Computed values

Al5P4Sb in I-4 by HSE06@PBE -> theoretical bandgap energy 2.05 eV
NbV2TaSi4 in Pmmm, #47, at 8 GPa by WC -> theoretical bandgap energy 0.00 eV
VSe2, sheet, in-plane strain: +1%, biaxial by PBEsol (remark: doubtful: the gap is so narrow that the bands may be crossed or inverted) -> theoretical bandgap energy 0.10 eV
Sn3GeO8 in I-42m, #121, at 15 GPa by PBE0 -> theoretical bandgap energy 4.05 eV
anatase-type SnO2 by B3LYP -> theoretical bandgap energy 3.49 eV; vs measured: SnO2 (tetragonal): band gap 3.6 eV (bulk value)
Al2GaInO6 in Cm, #8, (010) in-plane biaxial strain of -2% by PBEsol -> theoretical bandgap energy 2.99 eV
Al3Ni3Zr2Hf in Amm2, #38, (001) in-plane biaxial strain of +2.25% by PBEsol -> theoretical bandgap energy 0.00 eV
ZnMgO2 in Pmn2_1, #31 by HSE06@PBE -> theoretical bandgap energy 3.52 eV; vs measured: Mg0.5Zn0.5O (alloy): band gap 4.5 eV (film)